harmonic transition-state theory on optB88-vdW//rev-vdW-DF2 predicts that H2O2* → 2 OH* on Cl-precovered Mo(110) (8.9 Cl/nm²) (surface cell area 1.12 nm²) (remark: the same calculation in rev-vdW-DF2 missed its lab check on clean surfaces' barriers; the barrier may be too high, as the path starts above the reactants' lowest state; the layer rearranges into a higher form than its reference, and a lower one may exist; the saddle is mainly another motion than the bond's breaking) has a log10 of the reactive sticking probability at 300 °C, assuming no blocking by the layer of -9.6. harmonic transition-state theory on r2SCAN+rVV10//rev-vdW-DF2 predicts that the splitting of surface-bound SiH2Cl2 into surface-bound SiH2Cl and Cl on the Ni/Si-terminated (111) face of NiSi already carrying 8.6 CO adsorbates per square nanometer (surface cell area 1.16 nm²) (remark: the same calculation in rev-vdW-DF2 missed its lab check on clean surfaces' barriers; the barrier may be too high, as the path starts above the reactants' lowest state; the layer rearranges into a higher form than its reference, and a lower one may exist) has a log10 of the reactive sticking probability at 300 °C, assuming no blocking by the layer of -27.9. harmonic transition-state theory on rev-vdW-DF2 predicts that the Rh(hfac)(CO)2* → Rh(hfac)(CO)* + CO* step on a rhodium(111) surface precovered with 23.5 boron atoms per nm² (1.57 nm² cell, hfac: hexafluoroacetylacetonate) (remark: this method missed its lab check on clean surfaces' barriers; the layer has a lower arrangement that the search missed; the barrier may be too high, as the path starts above the reactants' lowest state; the surface itself rearranges; the search may have missed a lower arrangement of the layer; may be too fast, as any rise to the separated fragments isn't counted) has a log10 of the reactive uptake coefficient per gas-surface collision at T = 300 °C of 0.0. harmonic transition-state theory on RPBE//rev-vdW-DF2 predicts that the elementary step (CH3)3CNH2* → CH3C(CH2)(CH3)NH2* + H* on CH3-covered Ru(0001) with 5.9 preadsorbed CH3 per nm² (surface cell area 1.02 nm²) (remark: any barrier to entering the layer is left out; may be too fast, as any rise to the separated fragments isn't counted) has a log10 of the reactive sticking probability at 300 °C, assuming no blocking by the layer of -19.6.